Crystal, Symmetry, Case, Functional, Remark, Result
AgH₈Li₃N₄, "I-4, #82", biaxially strained by +1.5% in the (001) plane, revPBE, doubtful, hole mass (harmonic mean over directions) 2.620 m_e
Al₂B₃Sb₅, "C2, #5", -, PBE+D3(BJ), -, hole mass (harmonic mean over directions) 0.177 m_e
InN₈Sc₆Y, "Cmmm, #65", "(001) biaxial strain, ε∥ = +4.5%, ε⊥ = 0", vdW-DF-cx, -, "hole mass (harmonic mean over directions) 0.376 m_e; energy relative to the unstrained cell 66.01 meV/atom; mean in-plane stress, positive in tension 17.93 GPa"
Cl₉In₅, "R-3c, #167", -, revTPSS, doubtful, hole mass (harmonic mean over directions) 2.836 m_e